Computed values

With r2SCAN, we obtain for Zn₂Cu₃Ca in No. 63 a 3d orbital population per Cu atom (occupied states) of 9.8, an occupied Cu 3d band centre relative to E_F of -3.11 eV, a 3d orbital population per Zn atom (occupied states) of 10 and an occupied Zn 3d band centre relative to E_F of -7.56 eV. With r2SCAN, we obtain for AuRhNbTa in No. 99 a 5d orbital population per Au atom (occupied states) of 9.5 and an occupied Au 5d band centre relative to E_F of -5.53 eV. With r2SCAN, we obtain for Ba₂GaO₇H₇ in No. 15 a 2p orbital population per O atom (occupied states) of 5.1, a centroid of the occupied O 2p PDOS (E_VBM = 0) of -1.88 eV, a 1s orbital population per H atom (occupied states) of 0.3 and a centroid of the occupied H 1s PDOS (E_VBM = 0) of -4.73 eV. With r2SCAN+U, we obtain for Ba2CoRuO6 in I4/mmm a 5p orbital population per Ba atom (occupied states) of 5.9, an occupied Ba 5p band centre relative to E_F of -10.81 eV, a 3d orbital population per Co atom (occupied states) of 7.0, an occupied Co 3d band centre relative to E_F of -3.79 eV, a 4d orbital population per Ru atom (occupied states) of 5.6 and an occupied Ru 4d band centre relative to E_F of -4.52 eV. Calculations on C14H10BrN3O3 in P1 with r2SCAN+rVV10 yield a 2p orbital population per C atom (occupied states) of 2.7, a centroid of the occupied C 2p PDOS (E_VBM = 0) of -4.81 eV, a 1s orbital population per H atom (occupied states) of 0.7, a centroid of the occupied H 1s PDOS (E_VBM = 0) of -5.97 eV, a 2p orbital population per O atom (occupied states) of 4.5 and a centroid of the occupied O 2p PDOS (E_VBM = 0) of -3.43 eV. With r2SCAN+rVV10, we obtain for InPbCl₃ in No. 148 a 3p orbital population per Cl atom (occupied states) of 5.4 and a centroid of the occupied Cl 3p PDOS (E_VBM = 0) of -2.93 eV. Calculations on CaI2·4H2O in P21/c with r2SCAN+rVV10 yield a 2p orbital population per O atom (occupied states) of 5.1, a centroid of the occupied O 2p PDOS (E_VBM = 0) of -4.79 eV, a 1s orbital population per H atom (occupied states) of 0.4, a centroid of the occupied H 1s PDOS (E_VBM = 0) of -7.55 eV, a 5p orbital population per I atom (occupied states) of 5.6 and a centroid of the occupied I 5p PDOS (E_VBM = 0) of -0.67 eV. Calculations on Ru₂MnTa₃ in No. 65 with r2SCAN yield a 5d orbital population per Ta atom (occupied states) of 3.9, an occupied Ta 5d band centre relative to E_F of -3.44 eV, a 3d orbital population per Mn atom (occupied states) of 6.0, an occupied Mn 3d band centre relative to E_F of -2.09 eV, a 4d orbital population per Ru atom (occupied states) of 7.3 and an occupied Ru 4d band centre relative to E_F of -3.72 eV.